Calculations on rubidium hexafluoroplatinate(IV) in P-3m1, No. 164 (strained +2.25% in shear between [11-20] and [1-100]) with PBE yield a mean NN distance of 2.206 Å, a shortest Rb–X distance (X in the first shell) of 3.034 Å and a distance from Rb to its farthest first-shell neighbor of 3.137 Å.